With rVV10, we obtain for monoclinic ThSe2Cl2 (space group C2/m) (remark: without LO-TO splitting) an ω_max(Γ) of 264 cm-1. Calculations on the (110) surface of Ru2RhAl3 (space group P4/mmm) (4.2 Å film) with HISS+SOC yield a calculated bandgap of 0.00 eV.